Calculated properties

| compound | symmetry | system | functional | V/N [Å3/atom] |
|---|---|---|---|---|
| Cu2ScAlSe4 | I-42m | biaxially strained by +1% in the (001) plane | PET-MAD-S 1.6 (machine-learned potential) | 22.9 |
| VAu4 | I4/mmm | -3% biaxial strain in the (001) plane | MACE-MPA-0 (machine-learned potential) | 16.8 |
| YAg5 | F-43m | - | BLYP | 21.2 |
| Cs2MoOF5 | I4mm | biaxially strained by -3.6% in the (001) plane | DFT-HSE06 | 21.5 |